Computed values

Q: What does r2SCAN meta-GGA give for K2Zn2O3 in P21/c?
A: The Vzz(K) is 4.48 ×10²¹ V/m², the K-site field-gradient asymmetry parameter is 0.71, the magnitude of CQ(K) is 6.52 MHz, the highest NQR transition frequency for K is 3.52 MHz, the Vzz(Zn) is 4.95 ×10²¹ V/m² and the Zn-site field-gradient asymmetry parameter is 0.21.

Task: estimate the r2SCAN+rVV10 result for LuBr3 in R-3.
Answer: Vzz(Lu) 0.60 ×10²¹ V/m², Lu-site field-gradient asymmetry parameter 0.00, magnitude of CQ(Lu) 50.2 MHz, highest NQR transition frequency for Lu 10.8 MHz, Vzz(Br) -11.3 ×10²¹ V/m² and Br-site field-gradient asymmetry parameter 0.19